Simulation summary

Task: estimate the DFT (PBEsol) result for MgCd5S6 (space group Cm, No. 8) (-1.2% isotropic strain within the (010) plane).
Answer: energy relative to the unstrained cell 1.932 meV/atom and mean in-plane stress, positive in tension -1.054 GPa

Q: What does DFT (PBEsol) give for ordered CaS0.5Se0.5 (space group P4/mmm, No. 123) (+0.75% isotropic strain within the (001) plane)?
A: The energy relative to the unstrained cell is 1.119 meV/atom and the mean in-plane stress, positive in tension is 1.013 GPa.